- reaction HCl* → Cl* + H* on Si-terminated IrSi(011) (axes b < a < c) precovered with 8.9 Cl per nm², 1.57 nm² surface supercell: rev-vdW-DF2 d(Cl–H) at the transition state for the bond being cleaved 1.50 Å, ν_imag of the transition state (magnitude, slab frozen) 190 cm^-1, net Bader charge on the adsorbate in the activated complex -0.10 e, ZPE difference between transition state and initial state -0.07 eV